Simulation summary

We ran r²SCAN+rVV10 on cubic NbIr3(110) grown on cubic TiIr3(110), lattice match 3 and found that its work of separation is 7.55 J m⁻², its shortest nearest-neighbour distance across the interface is 2.70 Å and its work function difference (NbIr3 minus TiIr3) is -0.835 eV.
We ran r²SCAN+rVV10 on cubic TmAu(110) grown on hexagonal Ru(0001) and found that its work of separation is 3.54 J m⁻², its shortest nearest-neighbour distance across the interface is 2.57 Å and its work function difference (TmAu minus Ru) is -1.52 eV.
We ran r²SCAN+rVV10 on cubic Gd2Ti2O7(100) grown on monoclinic InNbO4(010) and found that its work of separation is 1.38 J m⁻², its shortest nearest-neighbour distance across the interface is 2.08 Å and its interfacial dipole is 0.148 eV.
When cubic ZrN(100) grown on tetragonal ZnAl2Te4(100) is calculated with r²SCAN+rVV10 (remark: this method failed a lab check: work of separation), the work of separation is 0.761 J m⁻².